Formula; Symmetry; Theory; Plasma frequency ωp [eV]; vF,rms [×10⁵ m/s]; Product of resistivity and mean free path [×10⁻¹⁶ Ω m²]; Minimum plasma frequency [eV]; Largest principal plasma frequency [eV]; Resistivity scaling figure of merit ρλ for the best axis [×10⁻¹⁶ Ω m²]
tetragonal TiMo₅Ga₂; P4̄m2; r²SCAN; 2.71; 2.75; 20.0; 2.48; 3.10; 15.1